Calculated properties

MnGa2Se2S2 (C2) / r2SCAN / volume per atom 23.5 Å³/atom